Computed values

rev-vdW-DF2 run on the reaction CH3N* → CH3* + N* on Al-terminated Al3Ti(110) finished: C-N bond length in the transition state (breaking bond) = 2.09 Å, TS imaginary mode frequency with a frozen slab (absolute value) = 561 1/cm, transition-state net Bader charge of the adsorbate = -1.93 e, zero-point energy contribution to the forward activation barrier = -0.12 eV
r2SCAN run on diamond-cubic Ge (Fd-3m, no. 227), hydrogen in an interstitial position paired with phosphorus at a substitutional site, at the measured lattice, charge 0, C3v symmetry, atom: the defect's H, with 1 Ge as neighbours (remark: the structure may be metastable in r2SCAN) finished: on-site force constant along the stiffest axis (all other atoms fixed) = 11.4 eV/Å², on-site force constant along the intermediate principal axis (all other atoms fixed) = 2.20 eV/Å², minimum principal value of the onsite force-constant tensor Φii (all other atoms clamped) = 2.19 eV/Å², harmonic ZPE(H) − ZPE(D) = 60 meV
r2SCAN+rVV10 run on clean molybdenum (110) surface, reaction C4H4N* + H2 → pyrrole + H* at a full inhibitor layer of pyrrole (bound by pyrrole → C4H4N* + ½ H2; 4.6 per nm²), 1.54 nm² cell (remark: this method missed its lab check on layers' densities and losses) finished: reaction energy to the adsorbed products, relative to the separated reactants = -0.28 eV, ΔE_rxn (separated reactants → separated products) = 0.35 eV, desorption energy E_des of the gas-phase product = 0.63 eV
r2SCAN run on regular Si-Si bond site in the near-interface region of Si(001) with a nitrided SiO2 dielectric, 1.2 Å into the Si from interface 1 (remark: one site in one model; shallow levels aren't counted) finished: Fermi-level-independent charge state within the band gap of Si = 0.00 e
r2SCAN+rVV10 run on P42/nmc tetragonal ZrO2, Ca on 6.25% of cation sites, compensating O vacancies on 3.12% of O sites, clamped to the polar phase's (001) plane at -2% biaxial strain, in its own lowest orientation, one quasi-random Zr30Ca2O62 cell finished: volume/cation = 33.17 Å3, (σxx + σyy)/2 with z along the plane normal, tensile positive = -5.2 GPa
ωB97M-V//ωB97X-D3(BJ) run on gaseous RhCp(py), name: (cyclopentadienyl)(pyridine)rhodium (remark: not checked against measurements) finished: VIE = 7.28 eV, first adiabatic ionization energy (cation relaxes to a rearranged structure) = 6.22 eV, adiabatic electron affinity (AEA) for forming the rearranged anion = 0.53 eV
ωB97M-V//ωB97X-D3(BJ) run on gas-phase dissociation tmeda → (CH3)2NCH2CH2N(CH2)CH3 + H, parent molecule: tetramethylethylenediamine (remark: not checked against measurements) finished: bond cleavage energy at 0 K = 3.85 eV
r2SCAN+rVV10 run on polar orthorhombic (Pca21) ZrO2 with Sr on 3.12% of the cation sites and compensating vacancies on 1.56% of the O sites, (111) film at -2% biaxial strain, one quasi-random Zr31SrO63 cell finished: CN_eff(Sr) = 6.3, mean bond distance of Sr to its bonded neighbours = 2.430 Å, CN_eff(Zr) = 6.7, mean bond distance of Zr to its bonded neighbours = 2.130 Å, CN_eff(O) = 3.4, mean bond distance of O to its bonded neighbours = 2.131 Å